At the DD-RSH-CAM level, a Cl interstitial defect (Cl$_{i}$) in polar orthorhombic zirconium oxide (remark: a lower state may be missing; the guest may have taken a host atom's site; a further charge may be stable; this method missed its lab check) shows a highest stable charge of 1 e and a lowest stable charge of -2 e.